Simulation summary

[PBEsol+SOC] white tin (Sn), -2.4% biaxial strain in the (001) plane, other dimensions held: density of states within about 0.2 eV of the Fermi level = 0.434 states/eV per atom, mean Fermi velocity = 13.12 10⁵ m/s
[revPBE] NiRhAl2 (P4/mmm, tetragonal): density of states within about 0.2 eV of the Fermi level = 0.450 states/eV per atom, mean Fermi velocity = 4.536 10⁵ m/s